Calculated properties

1. Ce2UNpN6 (space group P21/c): r²SCAN electronic density of states N(E_F) with SO coupling 0.51 per eV per atom
2. AgAu4Zn2Al (space group R-3m): r²SCAN electronic density of states N(E_F) with SO coupling 0.25 per eV per atom
3. Ba4SbI3 (space group P2/c): r2SCAN+rVV10 electronic density of states N(E_F) with SO coupling 0.49 per eV per atom
4. Co2Ni2Pt (space group C2/m): r²SCAN electronic density of states N(E_F) with SO coupling 0.94 per eV per atom, SOC-corrected cohesive energy 4.76 eV atom⁻¹
5. Sc3Zr2Sb3 (space group P63/mcm): r²SCAN electronic density of states N(E_F) with SO coupling 0.52 per eV per atom
6. Ba6Au5P (space group Immm): r²SCAN electronic density of states N(E_F) with SO coupling 0.70 per eV per atom
7. Y2Au3Al (space group Fmmm): r²SCAN electronic density of states N(E_F) with SO coupling 0.61 per eV per atom
8. Ce3RuSn6 (space group Cmcm): r²SCAN electronic density of states N(E_F) with SO coupling 0.63 per eV per atom